Calculated properties

Within r2SCAN on r2SCAN+rVV10 geometries, a surface In atom (bonded to 3 P, and to Cl of the adsorbate; 0.5 Å below the adsorbate-free surface's top heavy atom) beside intact adsorbed SiMe3Cl on bare (110) face of InP (adsorption density 0.68 nm⁻²) is found to have a net Bader charge of the indium atom in the ground state of 0.93 e and a q_Bader(In) with the core hole (hole charge included) of 1.08 e.
Within DFT (r2SCAN), the As vacancy adjacent to substitutional Te on the As site in CuAu-type In0.5Ga0.5As (In and Ga in alternate (001) planes (the real alloy is mostly random), charge +2, atom: In with 2 As at 2.70 to 2.76 Å, 1 Te at 2.93 Å and 1 In at 3.05 Å, 1.9 Å from the defect) is found to have a net Bader charge on In in the ground state of 0.46 e and a Bader charge difference Δq of In (defective minus pristine crystal) of -0.25 e.
indium interstitial in amorphous In2O3 (in the +3 charge state, mean over the most stable site of each cell) was studied in DFT (r2SCAN) (remark: a learned potential made the glass), where its In Bader charge equals 1.93 e and its total spin magnetic moment equals 0.0 Bohr magnetons.
an extra In atom in amorphous Ru50Zr50 (relaxed from the largest voids, mean over sites) was studied in DFT (r2SCAN) (remark: a learned potential made the glass), where its Bader partial charge of indium at the transition state of the lowest-activation-energy hop equals -0.50 e, its In Bader volume in the transition state for the lowest-barrier migration hop equals 23.5 Å^3, its magnetic moment of In at the easiest hop's saddle equals 0 Bohr magnetons and its nearest-neighbor distance of In at the saddle point of the lowest-barrier hop equals 2.68 Å.
Vacancy-mediated migration of In in cubic TiRu (Pm-3m, No. 221) (occupying the Ti lattice site, associated with a missing Ti atom) was studied in DFT (r2SCAN), where its QTAIM (Bader) net atomic charge of In at the saddle point equals 0.35 e, its In magnetic moment at the saddle point equals 0 Bohr magnetons, its relaxation volume at the saddle point equals 3.5 Å^3, its shortest In-Ru interatomic distance at the saddle point equals 2.71 Å and its shortest In-Ti interatomic distance at the saddle point equals 3.03 Å.
Within DFT (r2SCAN), indium interstitial in amorphous La2O3 (in the +3 charge state, mean over the most stable site of each cell) (remark: a learned potential made the glass) is found to have an In Bader charge of 1.78 e and a total spin magnetic moment of 0.0 Bohr magnetons.
indium interstitial in amorphous Ru72B28 (relaxed from the largest voids, site-averaged) was studied in DFT (r2SCAN) (remark: a learned potential made the glass), where its Bader partial charge of indium at the transition state of the lowest-activation-energy hop equals 0.64 e, its In Bader volume in the transition state for the lowest-barrier migration hop equals 14.4 Å^3, its magnetic moment of In at the easiest hop's saddle equals 0 Bohr magnetons and its nearest-neighbor distance of In at the saddle point of the lowest-barrier hop equals 2.48 Å.
Within DFT (r2SCAN), indium interstitial in amorphous Zr2Al2O7 (in the 0 charge state, mean over the most stable site of each cell) (remark: a learned potential made the glass; charge or spin leaves the guest in some cells) is found to have an In Bader charge of 0.92 e and a total spin magnetic moment of 1 Bohr magnetons.